Simulation summary

PBEsol gives Nb2Mo4Co7 [R3m] a total magnetic moment per atom of 0.07 μB per atom.
r²SCAN predicts that Zr3Ti3C2N4 [Cm] has a mean atomic volume of 11.1 Å³ per atom.